{"formula": "TaMo₂", "sg": "I4/mmm", "case": "neutral tantalum-on-molybdenum antisite defect (Ta_Mo), 27-atom simulation cell, Ta-rich chemical potentials", "xc": "PBEsol", "formation energy [eV]": -0.2}
{"formula": "TiNbZn₄", "sg": "F4̄3m", "case": "copper incorporated on the zinc sublattice (Cu_Zn), 1-in-16 replacement", "xc": "HSE06", "spin polarisation near the Fermi level [%]": -5.64, "net spin moment of the cell [μB]": 7.625, "largest spin moment on one atom [μB]": 1.175}
{"formula": "Pt₃PdS₈", "sg": "R3̄m", "case": "sheet, 1-layer slab", "xc": "HSE06+BSE", "binding energy of the lowest direct exciton [eV]": 0.631, "energy of the lowest bright exciton [eV]": 1.657}
{"formula": "IrRh₃", "case": "(111) film, approximately 11 Å thick, with Pt on the outermost Ir sites", "xc": "PBEsol", "mean distance to the nearest neighbour [Å]": 2.648, "height between the outermost atoms [Å]": 8.832, "distance from a replaced site to the nearest atom of the rest of the film [Å]": 2.682}
{"formula": "Ni₈CuAu", "sg": "C2/m", "xc": "PBEsol+SOC", "density of states within about 0.4 eV of the Fermi level [states/eV per atom]": 1.468, "largest spin moment on one atom [μB]": 0.620, "largest orbital moment on one atom, in size [μB]": 0.049}
{"formula": "FrSnBr₃", "sg": "Pm3̄m", "case": "aluminum incorporated on the tin sublattice (Al_Sn), 25% Al doping", "xc": "rev-vdW-DF2", "remark": "doubtful", "net spin moment of the cell [μB]": 0.406, "largest spin moment on one atom [μB]": 0.067}
{"formula": "NbCo₆Al₅(010)", "sg": "Cmmm", "case": "12.2-Å-thick slab", "xc": "HSE06", "remark": "doubtful: it includes the strain energy of another functional's geometry", "surface energy [J/m2]": 2.0}
{"formula": "Cs₂TlMnCl₆", "case": "(110) film, about 8 Å thick, orientation given in the ordered crystal's axes, with fluorine in place of the outermost chlorine", "xc": "PBEsol", "magnetic moment [μB/atom]": 0.4}
{"formula": "ZnIn₂S₂Se₂", "sg": "P1", "case": "nickel incorporated on the zinc sublattice (Ni_Zn), 1-in-5 replacement", "xc": "r2SCAN", "lattice constant a [Å]": 5.601, "lattice constant b [Å]": 5.611, "lattice constant c [Å]": 6.945, "mean distance from the doped site to its 4 nearest neighbours [Å]": 2.351, "change in volume per atom [%]": -0.560}
{"formula": "RhPd₈", "sg": "I4/mmm", "xc": "PET-OMat-S (machine-learned potential)", "volume [Å³/atom]": 15}
{"formula": "Y₂PdGa₂", "sg": "C2/m", "case": "zinc incorporated on the gallium sublattice (Zn_Ga) (4-fold site), 12.5% Zn doping", "xc": "PBEsol", "density of states within about 0.4 eV of the Fermi level [states/eV per atom]": 0.755}
{"formula": "Al₇P₃As₄", "sg": "P1", "case": "sulfur incorporated on the arsenic sublattice (S_As) (site 4 of 4), 1-in-8 replacement", "xc": "HSE06", "substitution energy [eV]": 0.5}
{"formula": "AuCu₂SbS₄", "sg": "I4̄2m", "case": "magnesium incorporated on the gold sublattice (Mg_Au), 1-in-4 replacement", "xc": "PBEsol", "density of states within about 0.4 eV of the Fermi level [states/eV per atom]": 0.339}
{"formula": "CoAlCl6", "sg": "C2", "case": "sheet, 2 layers", "xc": "rVV10", "cleavage energy [J/m2]": 0.3}
{"formula": "Au₆AgIn₂", "sg": "P4₂/mnm", "xc": "PET-OMAD-S (machine-learned potential)", "formation energy [eV/atom]": -0.1}
{"formula": "Rb₅KAsBi", "sg": "P3m1", "xc": "HSE06", "formation energy [eV/atom]": -0.3}